Formula, Symmetry, Case, Functional, Remark, Result
ordered Zr0.5Ti0.5Pd, No. 123, -, LDA, doubtful: it includes the strain energy of another functional's geometry, enthalpy of formation -0.6 eV per atom
Sr2Pt3ZnGe4, C222, "In substituting for Ge (site 3 of 3), 1 in 12", optB88-vdW, -, electronic DOS in a window of about ±0.4 eV centered on the Fermi energy 0.421 states/eV per atom
SrYZn2Ga2, P-3m1, "(11-20) surface, 4.4 Å film", PBEsol, -, work function 3.5 eV
Cr2AlC, R3m, "Ti substituting for Cr (site 2 of 2), 1 in 14", MACE-MPA-0 (machine-learned potential), -, energy of substitution -1.4 eV